Within DFT-r2SCAN, an O atom (bonded to 2 Ga and 1 Zn; to 3 Ga without the defect; 3.43 Å from the defect) at interstitial H (charge -1; as a hydroxyl; nearest metals Ga at 2.4 Å, Zn at 2.5 Å, Zn at 2.5 Å, Ga at 2.6 Å and Ga at 2.7 Å) in gallium zinc oxide (amorphous, 5 Ga per 1 Zn) (remark: not checked against measurements; a learned potential made the glass; metals trap two of the electrons; includes a lasting rearrangement of the glass; without the cell's charged background, about 0.2 eV higher per unit of positive charge; with the core hole its sign may differ) is found to have an O 1s XPS binding energy shift (initial-state approximation) referenced to the mean of all O sites in the defect-free film of 0.05 eV and an initial-state ΔBE(O 1s) vs. the same atom without the defect of -0.17 eV.

An O atom (bonded to 1 In, 2 Ga and 1 Zn; to 2 Ga and 1 Zn without the defect; 3.28 Å from the defect) at an O vacancy holding one H (charge -1; as H on metal; the missing O was bonded to 2 Ga and 1 Zn; nearest metals Ga at 1.5 Å, Ga at 1.7 Å, Zn at 2.3 Å, Ga at 3.2 Å and Ga at 3.3 Å) in amorphous indium gallium zinc oxide with an atomic ratio of In:Ga:Zn = 1:3:2 was studied in DFT-r2SCAN (remark: not checked against measurements; a learned potential made the glass; metals trap two of the electrons, and in HSE06 such forms are almost never as stable as charge +1; without the cell's charged background, about 0.2 eV higher per unit of positive charge; with the core hole its sign may differ), where its O 1s XPS binding energy shift (initial-state approximation) referenced to the mean of all O sites in the defect-free film equals -0.43 eV and its initial-state ΔBE(O 1s) vs. the same atom without the defect equals -0.27 eV.

An O atom (bonded to 3 In and 1 Ga; 3.03 Å from the defect) at an O vacancy holding two H (charge +2; as one H on metal and a hydroxyl; the missing O was bonded to 2 In and 2 Ga; nearest metals Ga at 1.8 Å, Ga at 1.9 Å, In at 2.7 Å, In at 3.2 Å and Ga at 3.5 Å) in indium gallium oxide (amorphous, 2 In per 1 Ga) was studied in DFT-r2SCAN (remark: not checked against measurements; a learned potential made the glass; includes a lasting rearrangement of the glass; without the cell's charged background, about 0.2 eV higher per unit of positive charge; with the core hole its sign may differ), where its O 1s XPS binding energy shift (initial-state approximation) referenced to the mean of all O sites in the defect-free film equals -0.03 eV and its initial-state ΔBE(O 1s) vs. the same atom without the defect equals 0.25 eV.

An O atom (bonded to 1 In, 2 Ga and 1 Zn; 2.79 Å from the defect) at an O vacancy holding one H (charge -1; as H on metal; the missing O was bonded to 1 In, 1 Ga and 2 Zn; nearest metals Zn at 1.6 Å, Ga at 1.7 Å, Zn at 2.0 Å, In at 2.6 Å and Zn at 3.2 Å) in amorphous indium gallium zinc oxide with an atomic ratio of In:Ga:Zn = 4:2:3 was studied in DFT-r2SCAN (remark: not checked against measurements; a learned potential made the glass; it may ionize in a larger cell; metals trap two of the electrons, and in HSE06 such forms are almost never as stable as charge +1; without the cell's charged background, about 0.2 eV higher per unit of positive charge; with the core hole its sign may differ), where its O 1s XPS binding energy shift (initial-state approximation) referenced to the mean of all O sites in the defect-free film equals 0.73 eV and its initial-state ΔBE(O 1s) vs. the same atom without the defect equals -0.24 eV.

Within DFT-r2SCAN, an O atom (bonded to 1 In and 2 Ga; 2.88 Å from the defect) at an O vacancy (charge +2; the missing O was bonded to 1 In, 1 Ga and 1 Zn; nearest metals Zn at 1.7 Å, Ga at 1.9 Å, In at 2.3 Å, Ga at 3.5 Å and Ga at 3.8 Å) in amorphous In-Ga-Zn oxide (In:Ga:Zn = 2:3:1) (remark: not checked against measurements; a learned potential made the glass; without the cell's charged background, about 0.2 eV higher per unit of positive charge; with the core hole its sign may differ) is found to have an O 1s XPS binding energy shift (initial-state approximation) referenced to the mean of all O sites in the defect-free film of -0.18 eV and an initial-state ΔBE(O 1s) vs. the same atom without the defect of -0.04 eV.

Within DFT-r2SCAN, an O atom (bonded to 3 Ga; 3.94 Å from the defect) at interstitial H (charge -1; as a hydroxyl; nearest metals Ga at 2.5 Å, Ga at 2.6 Å, Ga at 3.1 Å, Ga at 3.1 Å and Ga at 3.2 Å) in amorphous Ga<sub>2</sub>O<sub>3</sub> (remark: not checked against measurements; a learned potential made the glass; metals trap two of the electrons; includes a lasting rearrangement of the glass; without the cell's charged background, about 0.2 eV higher per unit of positive charge; with the core hole its sign may differ) is found to have an O 1s XPS binding energy shift (initial-state approximation) referenced to the mean of all O sites in the defect-free film of 0.53 eV and an initial-state ΔBE(O 1s) vs. the same atom without the defect of 0.04 eV.

Within DFT-r2SCAN, an O atom (neighbours Ga at 1.85 Å (which has 3 O), Zn at 2.00 Å (4 O), Zn at 2.02 Å (4 O), Zn at 2.30 Å (4 O); 2.56 Å from the defect) at an O vacancy holding one H (charge +1; as H on metal; the missing O was bonded to 1 Ga and 3 Zn; nearest metals Ga at 1.7 Å, Zn at 2.0 Å, Zn at 2.3 Å, Zn at 2.4 Å and Zn at 3.4 Å) in amorphous Ga-Zn oxide (Ga:Zn = 1:5) (remark: not checked against measurements; a learned potential made the glass; without the cell's charged background, about 0.2 eV higher per unit of positive charge; with the core hole its sign may differ) is found to have an O 1s XPS binding energy shift (initial-state approximation) referenced to the mean of all O sites in the defect-free film of 0.56 eV and an initial-state ΔBE(O 1s) vs. the same atom without the defect of 0.92 eV.

An O atom (neighbours In at 2.09 Å (which has 6 O), In at 2.19 Å (6 O), In at 2.25 Å (5 O); 2.56 Å from the defect) at interstitial H (charge -1; as H on metal; nearest metals In at 1.8 Å, In at 1.9 Å, Zn at 2.6 Å, In at 3.2 Å and Zn at 3.5 Å) in indium zinc oxide (amorphous, 2 In per 1 Zn) was studied in DFT-r2SCAN (remark: not checked against measurements; a learned potential made the glass; usually not the lowest form at this charge; without the cell's charged background, about 0.2 eV higher per unit of positive charge; with the core hole its sign may differ), where its O 1s XPS binding energy shift (initial-state approximation) referenced to the mean of all O sites in the defect-free film equals -0.84 eV and its initial-state ΔBE(O 1s) vs. the same atom without the defect equals -0.97 eV.

Within DFT-r2SCAN, an O atom (bonded to 1 Ga and 2 Zn; 3.68 Å from the defect) at an O vacancy (charge 0; the missing O was bonded to 3 Ga; nearest metals Ga at 1.6 Å, Ga at 1.7 Å, Ga at 2.4 Å, Zn at 3.0 Å and Zn at 3.4 Å) in amorphous Ga-Zn oxide (Ga:Zn = 1:1) (remark: not checked against measurements; a learned potential made the glass; with the core hole its sign may differ) is found to have an O 1s XPS binding energy shift (initial-state approximation) referenced to the mean of all O sites in the defect-free film of 0.03 eV and an initial-state ΔBE(O 1s) vs. the same atom without the defect of 0.09 eV.

An O atom (bonded to 1 Ga and 3 Zn; 3.09 Å from the defect) at interstitial H (charge +1; as a hydroxyl; nearest metals Ga at 2.4 Å, Zn at 2.6 Å, Zn at 2.6 Å, Ga at 2.8 Å and Zn at 3.1 Å) in amorphous In-Ga-Zn oxide (In:Ga:Zn = 1:3:6) was studied in DFT-r2SCAN (remark: not checked against measurements; a learned potential made the glass; without the cell's charged background, about 0.2 eV higher per unit of positive charge; with the core hole its sign may differ), where its O 1s XPS binding energy shift (initial-state approximation) referenced to the mean of all O sites in the defect-free film equals 0.93 eV and its initial-state ΔBE(O 1s) vs. the same atom without the defect equals 0.27 eV.

An O atom (of a hydroxyl; neighbours In at 2.20 Å (which has 5 O), In at 2.27 Å (4 O), In at 2.27 Å (6 O); H at 1.028 Å; 1.03 Å from the defect) at interstitial H (charge -1; as a hydroxyl; nearest metals In at 2.5 Å, In at 2.6 Å, In at 2.8 Å, In at 2.9 Å and In at 3.3 Å) in amorphous In<sub>2</sub>O<sub>3</sub> was studied in DFT-r2SCAN (remark: not checked against measurements; a learned potential made the glass; it may ionize in a larger cell; metals trap two of the electrons, and in HSE06 such forms are almost never as stable as charge +1; without the cell's charged background, about 0.2 eV higher per unit of positive charge; with the core hole its sign may differ), where its O 1s XPS binding energy shift (initial-state approximation) referenced to the mean of all O sites in the defect-free film equals 0.47 eV and its initial-state ΔBE(O 1s) vs. the same atom without the defect equals 0.24 eV.

An O atom (neighbours Ga at 1.87 Å (which has 5 O), Ga at 1.88 Å (3 O), In at 2.08 Å (5 O); 2.57 Å from the defect) at an O vacancy (charge 0; the missing O was bonded to 1 In and 2 Ga; nearest metals Ga at 1.6 Å, Ga at 1.6 Å, In at 2.9 Å, Ga at 3.1 Å and Zn at 3.1 Å) in amorphous indium gallium zinc oxide with an atomic ratio of In:Ga:Zn = 1:2:1 was studied in DFT-r2SCAN (remark: not checked against measurements; a learned potential made the glass; with the core hole its sign may differ), where its O 1s XPS binding energy shift (initial-state approximation) referenced to the mean of all O sites in the defect-free film equals -0.09 eV and its initial-state ΔBE(O 1s) vs. the same atom without the defect equals 0.30 eV.